First-principles data

At the scalar-relativistic LDA level, the lanthanum–rhenium neutral-atom pair in isolation (vs. E_cm, classical scattering on the repulsive part of V(r), lowest state found) (remark: not checked against measurements) shows a transport cross section at 100 eV of 5.29 Å², a transport cross section at 300 eV of 3.65 Å², a transport cross section at 1000 eV of 2.18 Å² and a transport cross section at 3000 eV of 1.24 Å².